Calculated properties

r2SCAN+rVV10 gives Rb3LaEr2Te6 [C2/m] a conduction-band effective mass of 0.53 m0.

r2SCAN+rVV10 predicts that monoclinic C9H8N2O [P21] has a conduction-band effective mass of 5.70 m0.

r2SCAN+rVV10 predicts that MnSb2Te4 [C2/m] has a conduction-band effective mass of 0.50 m0.

r2SCAN+U+rVV10 predicts that monoclinic Cs2CaCrBr6 (cesium calcium chromium bromide) [C2/m] has a conduction-band effective mass of 4.10 m0.